Computed values

Crystal; Space group; Functional; net spin moment [μB/atom]
In3MgON3; Pmc21; r²SCAN+rVV10; 0.00
V3AlH; P42/mnm; r²SCAN; 0.00